Computed values

Compound  Space group  Method  Spin-spiral energy gain over the lowest collinear state [meV per magnetic atom]
TaMoO₅  C2/c  r²SCAN+U  0.1